First-principles data

Q: What does r²SCAN-D4//ωB97X-D3(BJ) give for the gas-phase reaction SiHCl₃ + HI → SiHCl₂I + HCl?
A: The reaction enthalpy at 298 K is 20.5 kJ/mol.

Q: What does ωB97M-V//ωB97X-D3(BJ) give for the gas-phase ion-pair formation e⁻ + Zn(OH)(iPr-amd) → Zn(iPr-amd)⁺ + OH⁻ + e⁻ (iPr-amd: N,N'-diisopropylacetamidinato) (remark: not checked against measurements)?
A: The thermochemical threshold energy at 0 K is 8.94 eV.

Q: What does PBE0-D3(BJ)//ωB97X-D3(BJ) give for the gas-phase ion-pair formation e⁻ + RhCp(chd) → Rh(chd)⁺ + Cp⁻ + e⁻ (chd: 1,3-cyclohexadiene) (remark: not checked against measurements)?
A: The thermochemical threshold energy at 0 K is 8.49 eV.

Task: estimate the DFT (r2SCAN) result for a Zn atom (bonded to 4 O; 3.15 Å from the defect) at an O vacancy (charge 0; the missing O was bonded to 1 In and 3 Zn; nearest metals Zn at 1.6 Å, Zn at 1.8 Å, In at 1.9 Å, Zn at 3.1 Å and Zn at 3.2 Å) in amorphous In-Zn mixed oxide with a molar In-to-Zn ratio of 1:3 (remark: not checked against measurements; a learned potential made the glass; it may ionize in a larger cell; with the core hole its sign may differ).
Answer: initial-state Zn 1s binding-energy shift (relative to its element's mean in the defect-free film) 0.21 eV and initial-state Zn 1s binding-energy shift (relative to the same atom without the defect) 0.19 eV

Task: estimate the DFT (r2SCAN) result for an In atom (bonded to 5 O; to 6 O without the defect; 2.26 Å from the defect) at an O vacancy (charge +2; the missing O was bonded to 1 In and 3 Zn; nearest metals Zn at 2.0 Å, In at 2.3 Å, Zn at 2.4 Å, Zn at 2.5 Å and In at 3.6 Å) in amorphous oxide with a metal composition of In:Ga:Zn = 5:1:6 (remark: not checked against measurements; a learned potential made the glass; without the cell's charged background, about 0.2 eV higher per unit of positive charge; with the core hole its sign may differ).
Answer: initial-state In 1s binding-energy shift (relative to its element's mean in the defect-free film) 0.26 eV and initial-state In 1s binding-energy shift (relative to the same atom without the defect) 0.67 eV

Q: What does r²SCAN on r²SCAN+rVV10 geometries give for a C atom (bonded to H, 2 C and Pt; C-C 1.43 Å, C-Pt 2.33 Å; one of 2 alike) of gaseous trimethyl(methylcyclopentadienyl)platinum (Pt(MeCp)Me3) (free molecule)?
A: The Bader charge of C (ground state) is -0.12 e and the Bader charge of C (with the core hole, counting its charge) is -1.24 e.

Q: What does r²SCAN ΔSCF on r²SCAN+rVV10 geometries give for a surface Ni atom (bonded to H and 5 Si, and to Si of the adsorbate; 0.2 Å above the adsorbate-free surface's top heavy atom) beside intact adsorbed SiH4 on clean NiSi(010) (Pnma setting, b the shortest axis) (surface concentration Γ = 0.89 nm⁻²) (remark: its lab check passed, but had no case like this; the thin slab distorts; the surface is metastable, as it has a lower form; its calibration, in a metal, may not carry over; at best metastable, as a reacted form is lower)?
A: The core-level Ni 2p3/2 binding energy (from the Fermi level, calibrated to one measured line) is 853.23 eV.

Task: estimate the r²SCAN+rVV10 result for Sc_Al + Sc_Al defect pair at the 180° domain wall parallel to (11-20) in hexagonal wurtzite AlN (IDB in the armchair configuration, complex in the 0 charge state occupying (0.333, 0.667, 0) and (-0.333, 0.333, -0.5) of the nonpolar parent structure, one every 107 Å² of wall) (remark: not checked against measurements).
Answer: binding energy to the wall (positive if they attract) 0.110 eV and size of its energy difference between the two domains 0.000 eV

Q: What does r²SCAN ΔSCF on r²SCAN+rVV10 geometries give for a C atom (bonded to 3 H and Pt, and to Ru of the surface) of intact adsorbed Pt(MeCp)Me3 on Ru(0001)-p(2×2)-O (θ = 1/4, hcp sites) (surface concentration Γ = 0.99 nm⁻²) (remark: its lab check passed, but had no case like this; partly dissociated, with a bond stretched by over 18%)?
A: The core-level C 1s binding energy (from the Fermi level, calibrated to one measured line) is 283.70 eV.

Task: estimate the harmonic transition-state theory on optB88-vdW//rev-vdW-DF2 result for the loss of one H atom from adsorbed CH₃OH to the Mo(111) surface, leaving CH₂OH* and H* (remark: the same calculation in rev-vdW-DF2 missed its lab check on barriers).
Answer: log10 of the forward rate constant in s⁻¹ (200 °C) 4.6, log10 of the forward rate constant in s⁻¹ (300 °C) 5.9, log10 of the forward rate constant in s⁻¹ (400 °C) 6.9, log10 of the backward rate constant in s⁻¹ (300 °C, per site at unit coverages) 3.1 and log10 of the reaction probability per collision from the gas (300 °C) -2.3

Task: estimate the a mean-field microkinetic model on RPBE//rev-vdW-DF2 (worse than guessing on published processes) result for thermal ALD of NiSi2 on Si-terminated NiSi2(111) from Ni(PF3)4, then SiH2Cl2 (doses: 10 Pa for 2 s then 100 Pa for 10 s, with 5 s purges) (remark: this model missed its lab check; no growth of NiSi2; that may be false, as this functional puts deposition too far uphill).
Answer: net Ni growth per cycle (400 °C) 0.00 atoms/nm² and net Si growth per cycle (400 °C) 0.00 atoms/nm²

Task: estimate the LAK result for beta′-AgCd (structure optimized with r2SCAN) (remark: the lattice has imaginary phonons at 295 K in one or more functionals).
Answer: mean Fermi velocity 16.0 ×10⁵ m/s

Q: What does ωB97M-V/C-PCM//B3LYP-D4 give for the aqueous cleavage of the Si-N bond of Si(NHSiH3)F2-NHSiH3 (a cluster model of silicon nitride) by F⁻ (3 further explicit waters, etchant at 1 mol/L, associative path) (remark: this method missed its lab check; the change with temperature is unreliable; ωB97M-V's Si-N barriers are far below those from measured etch rates)?
A: The log10 of the Eyring rate per bond in s⁻¹ (80 °C, 1 mol/L of etchant) is 3.8.

Q: What does DFT (r2SCAN) give for the Ni-substituted (112)[1-10] STGB (Si site) of C11b MoSi₂ (with 1.22 solute atoms per square nanometre)?
A: The shortest Ni-Si distance is 2.16 Å, the shortest Ni-Mo distance is 2.55 Å, the Bader charge of the Ni solute is -0.76 e and the expansion normal to the boundary, relative to the clean one is -0.04 Å.

Task: estimate the detailed balance with unit sticking on r²SCAN+rVV10//rev-vdW-DF2 result for SiH₂I₂ adsorbed on the Cu (111) facet (remark: the same calculation in rev-vdW-DF2 missed its lab check on binding energies; an adsorbate has partly split; some starts fell apart, so it may be short-lived).
Answer: log10 of the desorption rate constant in s⁻¹ (200 °C) -11.1, log10 of the desorption rate constant in s⁻¹ (300 °C) -6.4 and log10 of the desorption rate constant in s⁻¹ (400 °C) -3.1

Task: estimate the r²SCAN-D4//ωB97X-D3(BJ) result for cleavage of the RuCl–Br bond in gas-phase RuClBr (remark: not checked against measurements; includes a large, rough spin-orbit shift).
Answer: bond dissociation energy at 0 K 3.69 eV

Q: What does hybrid DFT (HSE06) give for Pca2₁ Hf₀.₅Zr₀.₅O₂ with 18.8% Yb on cation sites, compensated by vacancies on 4.69% of O sites (zero external stress, one Hf₁₃Zr₁₃Yb₆O₆₁ SQS supercell, one domain, index 1 for the long axis and 3 for the polar axis, pointing along P relative to fluorite) (remark: not checked against measurements; the polar phase is strongly distorted)?
A: The piezoelectric constant e33 is -0.27 C/m², the piezoelectric constant e31 is -0.06 C/m², the piezoelectric constant e32 is -0.56 C/m², the piezoelectric constant e15 is 0.18 C/m² and the piezoelectric constant e24 is 0.70 C/m².

Task: estimate the ωB97X-D3(BJ) result for gaseous IrH(acac)(NH2)(cod) (acac: acetylacetonate, cod: 1,5-cyclooctadiene) (remark: a species has a lower, rearranged form).
Answer: dipole moment 1.96 D

Q: What does optB88-vdW//rev-vdW-DF2 give for the reaction SiH3OC(CH3)(CHC(CH3)(O))* → acac* + SiH3* on Si-terminated MnP-type RhSi(011) (axes b < a < c) (acac: acetylacetonate) (remark: the same calculation in rev-vdW-DF2 missed its lab check; DFT didn't follow the whole path)?
A: The energy of the transition state relative to the gas-phase reactant is -1.14 eV.

Q: What does HSE06 on r²SCAN geometries give for an O atom (bonded to 4 In; 3.02 Å from the defect) at interstitial H (charge +1; as a hydroxyl; nearest metals Zn at 2.5 Å, In at 2.6 Å, In at 2.7 Å, In at 2.9 Å and In at 3.2 Å) in amorphous oxide with a metal composition of In:Ga:Zn = 2:1:1 (remark: such values missed their lab check; a learned potential made the glass)?
A: The quadrupole coupling C_Q of ¹⁷O is 3.04 MHz.

Task: estimate the DFT (r2SCAN) result for a (110)-oriented Pt surface (Fm-3m) (15.3 Å thick slab, stepped cleavage, 2.79 × 7.88 Å surface cell, Pt atom 1.10 Å below the topmost atom) (remark: a lower, probably false magnetic state was set aside).
Answer: Bader charge 0.00 e and shortest Pt-Pt distance 2.681 Å

Q: What does hybrid DFT (HSE06) give for a Ni-on-Si substitution in 3C-SiC (net spin moment: 1 μB for charge +1, 2 μB for charge 0)?
A: The transition level above valence band (+1/0) is 0.50 eV and the transition level below conduction band (+1/0) is 1.73 eV.

Task: estimate the B2GP-PLYP-D3(BJ)//ωB97X-D3(BJ) result for the reaction Fe(PF₃)₂(g) + e⁻ → Fe(PF₃)(g) + PF₃⁻(g) (remark: not checked against measurements; spin-contaminated; a ground state's spin is unsure).
Answer: thermochemical threshold energy at 0 K 1.34 eV

Q: What does r²SCAN + T-matrix and Boltzmann transport give for a Ge-on-Si substitution in β-Si₃N₄ (P6₃/m) (defect charge q = 0, n_def = 1 × 10^20 cm^-3, orientation-averaged) (remark: this method missed its lab check; this method makes the pure crystal's conductivity far too high)?
A: The lattice thermal conductivity at 300 K (free paths limited by boundaries to 20 nm) is 19.1 W/(m K), the lattice thermal conductivity at 300 K (free paths limited by boundaries to 100 nm) is 38.2 W/(m K) and the lattice thermal conductivity at 300 K (free paths limited by boundaries to 1000 nm) is 69.0 W/(m K).